Calculated properties

Within r2SCAN-D4/SMD//B3LYP-D4, Ge–O bond cleavage in Ge(OH)3-OGe(OH)3 (a cluster model of GeO2) by HF in aqueous solution (4 further explicit waters, etchant at 1 mol/L, associative path) (remark: this method missed its lab check) is found to have a largest free energy barrier at 25 °C measured from the reactants or any preceding on- or off-pathway minimum of 31.1 kJ/mol and a common logarithm of the transition-state theory (TST) rate per bond per second in 1 molar etchant at 25 °C of 7.3.
Within ωB97M-V/C-PCM//B3LYP-D4, the aqueous cleavage of the Si-N bond of Si(SiH3)2(NH2)-NHSiH3 (a cluster model of silicon-rich nitride) by F⁻ (3 further explicit waters, etchant at 1 mol/L, associative path) (remark: this method missed its lab check; rough, as its top isn't a saddle; ωB97M-V's Si-N barriers are far below those from measured etch rates) is found to have a ΔG‡(25 °C, largest rise from reactants or any earlier minimum) of 81.3 kJ/mol and a common logarithm of the transition-state theory (TST) rate per bond per second in 1 molar etchant at 25 °C of -1.5.
the aqueous cleavage of the Si-N bond of Si(NH2)3-NH2 (a cluster model of silicon nitride) by acid hydrolysis with H3O⁺ (no further explicit waters, etchant at 1 mol/L, associative path) was studied in PBE0-D3(BJ)/SMD//B3LYP-D4 (remark: this method missed its lab check; with so few waters the barrier may be far off; ωB97M-V's Si-N barriers are far below those from measured etch rates), where its ΔG‡(25 °C, largest rise from reactants or any earlier minimum) equals 59.3 kJ/mol and its common logarithm of the transition-state theory (TST) rate per bond per second in 1 molar etchant at 25 °C equals 2.4.
Ga-O bond scission in Ga(OH)2(H2O)-OSi(OH)3 (Ga silicate cluster model) by H2O2 in water without O-O bond cleavage (3 further explicit waters, etchant at 1 mol/L, a path on which the metal first binds the new group) was studied in ωB97M-V/SMD//B3LYP-D4 (remark: this method missed its lab check; the metal has fewer neighbors than in many solids, so may react far more easily than its film; the metal may hold too few waters; ωB97M-V's barriers on metals are below measured ones; forms with a further bridge, which can be much lower, were left out), where its ΔG‡(25 °C, largest rise from reactants or any earlier minimum) equals 45.8 kJ/mol and its common logarithm of the transition-state theory (TST) rate per bond per second in 1 molar etchant at 25 °C equals 4.8.
the splitting of the Si–Si bond of the SiGe model cluster SiF3-Si(GeH3)3 in water with OH⁻ as the etching species (3 further explicit waters, etchant at 1 mol/L, associative path) was studied in LC-ωPBE-D3(BJ)/SMD//B3LYP-D4 (remark: this method missed its lab check), where its ΔG‡(25 °C, largest rise from reactants or any earlier minimum) equals 74.9 kJ/mol and its common logarithm of the transition-state theory (TST) rate per bond per second in 1 molar etchant at 25 °C equals -0.3.
the aqueous cleavage of the Si-O bond of Si(OH)2F-OSiH3 (a cluster model of SiO2) by HF (4 further explicit waters, etchant at 1 mol/L, associative path) was studied in LC-ωPBE-D3(BJ)/SMD//B3LYP-D4 (remark: this method missed its lab check), where its ΔG‡(25 °C, largest rise from reactants or any earlier minimum) equals 42.6 kJ/mol and its common logarithm of the transition-state theory (TST) rate per bond per second in 1 molar etchant at 25 °C equals 5.3.
Within DLPNO-CCSD(T)/CBS//B3LYP-D4 plus ωB97M-V/SMD solvation, Si–H bond breaking in the silicon cluster model Si(SiH3)2(OH)–H by neutral HF and the H3O⁺ cation in aqueous solution (3 further explicit waters, etchant at 1 mol/L, its parts already together, associative path) (remark: this method missed its lab check) is found to have a ΔG‡(25 °C, largest rise from reactants or any earlier minimum) of 74.6 kJ/mol and a lg(k/s⁻¹) per bond from Eyring theory at 25 °C and c(preassociated etchant) = 1 mol/L of -0.3.
the cleavage of the Si-O bond of Si(SiH3)3-OH, a cluster model of silicon, by H₂O in aqueous solution (3 further explicit waters, in pure water, an alternative to the lowest path found, associative path) was studied in ωB97M-V/C-PCM//B3LYP-D4 (remark: this method missed its lab check), where its ΔG‡(25 °C, largest rise from reactants or any earlier minimum) equals 110.9 kJ/mol.
Within LC-ωPBE-D3(BJ)/SMD//B3LYP-D4, the reaction in which H2O2 in water oxidizes the silicon–germanium bond of the SiGe model cluster Si(GeH3)(SiH3)(OH)-GeH3 (3 further explicit waters, etchant at 1 mol/L, multistep oxidation) (remark: this method missed its lab check; ωB97M-V's barriers for Ge and SiGe are far above those from measured etch rates) is found to have a ΔG‡(25 °C, largest rise from reactants or any earlier minimum) of 108.9 kJ/mol and a common logarithm of the transition-state theory (TST) rate per bond per second in 1 molar etchant at 25 °C of -6.3.
Within PBE0-D3(BJ)/SMD//B3LYP-D4, Ti–N bond scission by H3PO4(aq) in the Ti(OH)3-NHTi(OH)3 cluster model of an oxidized Ti nitride surface (3 further explicit waters, etchant at 1 mol/L, a path on which the metal first binds the new group) (remark: this method missed its lab check; rough, as its top isn't a saddle; the metal has fewer neighbors than in many solids, so may react far more easily than its film; the metal may hold too few waters; ωB97M-V's barriers on metals are below measured ones; forms with a further bridge, which can be much lower, were left out) is found to have a ΔG‡(25 °C, largest rise from reactants or any earlier minimum) of 44.3 kJ/mol and a common logarithm of the transition-state theory (TST) rate per bond per second in 1 molar etchant at 25 °C of 5.0.
Within r2SCAN-D4/SMD//B3LYP-D4, aq. HO2⁻ oxidation of SiH2F-GeH3 (Si-Ge bond, cluster model for SiGe) (3 further explicit waters, etchant at 1 mol/L, multistep oxidation) (remark: this method missed its lab check; ωB97M-V's barriers for Ge and SiGe are far above those from measured etch rates) is found to have a ΔG‡(25 °C, largest rise from reactants or any earlier minimum) of 15.4 kJ/mol and a common logarithm of the transition-state theory (TST) rate per bond per second in 1 molar etchant at 25 °C of 10.1.
Within ωB97M-V/SMD//B3LYP-D4, H3O⁺-assisted hydrolysis of SiF3–OSiH3 (a cluster mimicking SiO2) at the Si–O bond in water (1 further explicit water, etchant at 1 mol/L, associative path) (remark: this method missed its lab check; with so few waters the barrier may be far off) is found to have a ΔG‡(25 °C, largest rise from reactants or any earlier minimum) of 105.8 kJ/mol, a common logarithm of the transition-state theory (TST) rate per bond per second in 1 molar etchant at 25 °C of -5.7 and a log k2 (Eyring, per bond, k2 in M⁻¹ s⁻¹, 25 °C, infinite dilution) of -5.7.
the aqueous oxidation of the Si-H bond of Si(SiH3)2(OH)-H (a cluster model of silicon) by H2O2 with NH3 (3 further explicit waters, etchant at 1 mol/L, its parts already together, an alternative to the lowest path found, one-step oxidation) was studied in r2SCAN-D4/SMD//B3LYP-D4 (remark: this method missed its lab check), where its ΔG‡(25 °C, largest rise from reactants or any earlier minimum) equals 47.4 kJ/mol.
the aqueous cleavage of the Ge-O bond of Ge(OH)3-OGe(OH)3 (a cluster model of GeO2) by H3PO4 (2 further explicit waters, etchant at 1 mol/L, associative path) was studied in LC-ωPBE-D3(BJ)/SMD//B3LYP-D4 (remark: this method missed its lab check), where its ΔG‡(25 °C, largest rise from reactants or any earlier minimum) equals 33.8 kJ/mol and its common logarithm of the transition-state theory (TST) rate per bond per second in 1 molar etchant at 25 °C equals 6.9.
Si-Si bond cleavage in SiH(SiH3)2-SiH3 (a cluster model of silicon) by F⁻ in aqueous solution (2 further explicit waters, etchant at 1 mol/L, an alternative to the lowest path found, direct path with no adduct) was studied in PBE0-D3(BJ)/SMD//B3LYP-D4 (remark: this method missed its lab check; rough, as a constrained structure stands in for a saddle), where its ΔG‡(25 °C, largest rise from reactants or any earlier minimum) equals 111.5 kJ/mol.
Within r2SCAN-D4/SMD//B3LYP-D4, the Zr-O bond scission of Zr(OSiH3)2(OH)-OSiH3 by water in aqueous solution, as a cluster model of Zr silicate (3 further explicit waters, in pure water, hydrolysis) (remark: this method missed its lab check; the metal has fewer neighbors than in many solids, so may react far more easily than its film; the metal may hold too few waters; ωB97M-V's barriers on metals are below measured ones; forms with a further bridge, which can be much lower, were left out) is found to have a ΔG‡(25 °C, largest rise from reactants or any earlier minimum) of 48.5 kJ/mol and a log10 of the Eyring rate constant per bond (s⁻¹) in pure water at 25 °C of 4.3.